Calculated properties

With r2SCAN+SOC, we obtain for a neutral zinc-on-scandium antisite defect in Pt₂ScZn (No. 139) (32 atoms per supercell) an average DOS within approximately ±0.4 eV of the Fermi level of 0.291 states/eV per atom.

Calculations on a neutral nitrogen-on-carbon antisite defect (site 3 of 3) in C₅NNb₆ (No. 162) (36 atoms per supercell) with PBEsol yield an average DOS within approximately ±0.4 eV of the Fermi level of 0.413 states/eV per atom.